Simulation summary

When ScFeOs2Al2 in P-3m1 is calculated with r²SCAN, from the Fermi surface, the directionally averaged Drude plasma energy is 3.43 eV. We ran r²SCAN, from the Fermi surface on W2ReRh3 in P21/m and found that its directionally averaged Drude plasma energy is 5.29 eV. When tetragonal Ni4W2Ta3 in P4/mmm is calculated with r²SCAN, from the Fermi surface, the directionally averaged Drude plasma energy is 3.81 eV. When Mn3Ni5 in Cmmm is calculated with r²SCAN, from the Fermi surface, the directionally averaged Drude plasma energy is 3.62 eV. When Zr4Si5Se in Cmcm is calculated with r²SCAN, from the Fermi surface, the directionally averaged Drude plasma energy is 2.76 eV. We ran r²SCAN, from the Fermi surface on orthorhombic IrRu2W in Cmcm and found that its directionally averaged Drude plasma energy is 4.78 eV. When orthorhombic Ir2Ru6V in Cmcm is calculated with r²SCAN, from the Fermi surface, the directionally averaged Drude plasma energy is 4.10 eV. We ran r²SCAN, from the Fermi surface on AcAl4 in Imma and found that its directionally averaged Drude plasma energy is 4.40 eV. When B2 GaCo in Pm-3m is calculated with r²SCAN, from the Fermi surface, the directionally averaged Drude plasma energy is 4.61 eV. We ran r²SCAN, from the Fermi surface on tetragonal Cu3NiReTi3 in P4mm and found that its directionally averaged Drude plasma energy is 3.13 eV. We ran r²SCAN, from the Fermi surface on tetragonal Nb4N5 in I4/m and found that its directionally averaged Drude plasma energy is 5.05 eV. When tetragonal Co2YSi2 in I4/mmm is calculated with r²SCAN, from the Fermi surface, the directionally averaged Drude plasma energy is 4.07 eV. When orthorhombic CoHfGe in Pnma is calculated with r²SCAN, from the Fermi surface, the directionally averaged Drude plasma energy is 1.76 eV. When C15b Ni5Zr is calculated with r²SCAN, from the Fermi surface, the directionally averaged Drude plasma energy is 2.67 eV. We ran r²SCAN, from the Fermi surface on orthorhombic Ni4ZrTh3 in Pmm2 and found that its directionally averaged Drude plasma energy is 3.25 eV. When cubic Al2NiCo in Fm-3m is calculated with r²SCAN, from the Fermi surface, the directionally averaged Drude plasma energy is 6.22 eV.